free-standing HfO$_{2}$ slab (parent phase: polar orthorhombic Pca21, orientation: (001), cation layers: 6), c as the polar axis, 1×2 supercell of area 52 Å², positive and negative faces capped with 2 OH⁻ and 2 H⁺ respectively, 1 Hf replaced by Zr in the cation layer nearest the negative face; r2SCAN on r2SCAN+rVV10 geometries (remark: the same calculation in r2SCAN+rVV10 missed its lab check); segregation energy from the film's middle (negative if favorable) -0.131 eV per Zr